DFT results

Formula, Space group, Functional, Shear modulus [GPa], Young's modulus [GPa]
Th(CN2)2, Fddd, r²SCAN, 47, 125